| formula | space group | functional | result |
|---|---|---|---|
| monoclinic ordered Mg0.4Cd0.6S0.2Se0.8 | Cm, no. 8 | TASK | median energy of the optical transitions 7.492 eV |
| monoclinic Sr2SnS3 | C2/c, no. 15 | DFT (PBEsol) | median energy of the optical transitions 4.241 eV |
| cubic BAs | F-43m | r2SCAN meta-GGA | median energy of the optical transitions 6.004 eV |
| orthorhombic HfSn2GeO8 | Immm, no. 71 | DFT (PBEsol) | median energy of the optical transitions 8.350 eV |
| C | Fd-3m | TASK | median energy of the optical transitions 12.25 eV |
| ZnP2 | Pna21 | r2SCAN meta-GGA | median energy of the optical transitions 4.828 eV |
| orthorhombic ordered In0.125Ga0.25Al0.625N | C222, no. 21 | DFT (PBEsol) | median energy of the optical transitions 7.540 eV |
| monoclinic Na5AgAs2 | C2/m, no. 12 | r2SCAN meta-GGA | median energy of the optical transitions 3.504 eV |
| triclinic AgZnGaS3 | P1, no. 1 | r2SCAN meta-GGA | median energy of the optical transitions 6.337 eV |
| tetragonal Mg2ZnBN3 | I4/mmm, no. 139 | r2SCAN meta-GGA | median energy of the optical transitions 6.762 eV; energy of mixing from Mg3BN3 and Zn3BN3 in the P4/mmm structure -16.54 meV/atom |
| orthorhombic ordered Zn0.25Cd0.75Se | Amm2, no. 38 | HSE06 hybrid DFT | median energy of the optical transitions 6.133 eV; energy of mixing from ZnSe and CdSe in the P42/mnm structure 12.64 meV/atom |
| monoclinic ScBiGa4Al2N8 | Pm, no. 6 | BEEF-vdW | median energy of the optical transitions 5.841 eV |